DFT results

In-Zn-O in the amorphous phase (In:Zn at. ratio 2:1), Zn atom (bonded to 5 O; to 4 O without the defect; 3.79 Å from the defect) at interstitial H (charge +1; as a hydroxyl; nearest metals Zn at 2.4 Å, In at 2.6 Å, In at 2.7 Å, In at 2.7 Å and Zn at 3.0 Å) by HSE06 on r²SCAN geometries (remark: such values missed their lab check; a learned potential made the glass; includes a lasting rearrangement of the glass) => quadrupole coupling C_Q of ⁶⁷Zn 20.0 MHz